| Formula | Space group | Functional | Result |
|---|---|---|---|
| UPCl10 | P-1 | r²SCAN+rVV10 | absolute difference between majority- and minority-spin VBM energies 1.13 eV; spin splitting between the conduction band edges 0.29 eV |
| orthorhombic Y3MgIn | Cmcm, no. 63 | DFT (r2SCAN) | d ln M/d ln V -0.07; bulk modulus −V(∂P/∂V) 51.3 GPa |